optPBE-vdW gives Sc6Bi2SbSe3 (space group C2/m) a calculated band gap of 0.00 eV.
vdW-DF2 predicts that a (100)-oriented Fe₈Pt surface (space group I4/mmm) (12.8-Å-thick slab) has a calculated band gap of 0.00 eV.
HSE06 gives a (112̄0)-oriented Zn₅Se₃Te₂ surface (space group R3m) (8.2-Å-thick slab) a calculated band gap of 2.64 eV.
HSE06+D3 gives CaSCl (space group C2/m) a calculated band gap of 1.58 eV.